{"formula": "Y6S3Te5Se", "sg": "Cm", "xc": "r²SCAN+D3(BJ)", "hole mass (harmonic mean over directions) [m_e]": 0.610, "energy of mixing from Y2SSe2 and Y2STe2 in the R3m structure [meV/atom]": 13.71}
{"formula": "CsCaI3", "sg": "R-3c", "xc": "DFT (PBEsol)", "remark": "doubtful", "hole mass (harmonic mean over directions) [m_e]": 1.474}
{"formula": "CdAl4Sb2As2Se", "sg": "Pm", "xc": "DFT (PBEsol)", "hole mass (harmonic mean over directions) [m_e]": 0.213, "median energy of the optical transitions [eV]": 3.851, "energy of mixing from CdAl4As4Se and CdAl4Sb4Se in the R3m structure [meV/atom]": 20.71}
{"formula": "BaSrGeAs2", "sg": "P2_1", "xc": "r2SCAN meta-GGA", "hole mass (harmonic mean over directions) [m_e]": 0.777, "median energy of the optical transitions [eV]": 3.250, "energy of mixing from Ba2GeAs2 and Sr2GeAs2 in the P21/c structure [meV/atom]": 9.002}
{"formula": "MgLi2SiSTe3", "sg": "Cm", "xc": "DFT (PBEsol)", "remark": "doubtful", "hole mass (harmonic mean over directions) [m_e]": 0.709}
{"formula": "Cs3Rb2AuBi2", "sg": "R-3m", "xc": "DFT-LDA", "hole mass (harmonic mean over directions) [m_e]": 0.760, "shear modulus (Hill average) [GPa]": 7.24, "Young's modulus (Hill average) [GPa]": 19.40, "elastic constant C11 [GPa]": 37.53, "elastic constant C12 [GPa]": 16.51, "elastic constant C13 [GPa]": 8.08}
{"formula": "Cu2C2N2TeS", "sg": "Pm", "xc": "r²SCAN+SOC", "hole mass (harmonic mean over directions) [m_e]": 0.493}
{"formula": "WSTe", "sg": "R3m", "xc": "r²SCAN+D3(BJ)", "hole mass (harmonic mean over directions) [m_e]": 0.671}